At the r2SCAN level, rhombohedral Ca₂RuAgO₆ (space group R3, no. 146) shows a largest spin moment on one atom of 1.238 μB.